Simulation summary

We ran r2SCAN+rVV10 with HSE06 band edges on high-temperature BaSiO3(001) on a tetragonal AgAlSe2(101) substrate and found that its valence offset (film less substrate) is -1.83 eV and its conduction offset (film less substrate) is 2.31 eV.

We ran r2SCAN with HSE06 band edges on the interface between Hf5Si3 and Ge(110) and found that its electron barrier is 0.468 eV and its hole barrier is 0.184 eV.

We ran r2SCAN+rVV10 with HSE06 band edges on P-421m AgYTe2(100) on P63/mmc WSe2(0001) and found that its valence offset (film less substrate) is -0.775 eV and its conduction offset (film less substrate) is -0.753 eV.

When F-43m AlP(110) on R-3m KNdS2(10-14) is calculated with r2SCAN+rVV10, the work of separation is 0.495 J/m², the shortest distance across is 2.33 Å and the interface dipole is 1.28 eV.

When rhombohedral Ba2NF(0001) on top of cubic InP(111)A, lattice match 4 is calculated with r2SCAN+rVV10, the work of separation is 0.796 J/m², the shortest distance across is 2.19 Å and the interface dipole is -1.26 eV.

We ran r2SCAN+rVV10 on Ir(001) on Bi2O3(−101) (bismite structure) and found that its spacing is 2.05 Å.

We ran r2SCAN+rVV10 on hexagonal YSi2(10-10) on top of tetragonal AlGaAs2(112) [zincblende (110)], lattice match 4 and found that its shortest distance across is 2.32 Å and its interface dipole is -0.198 eV.

We ran r2SCAN+rVV10 with HSE06 band edges on P63/mmc Ti3AlC2(0001) on P63mc GaN(10-10) (remark: this method failed a lab check: a barrier's change between two metals on one substrate) and found that its electron barrier is 0.774 eV and its hole barrier is 2.43 eV.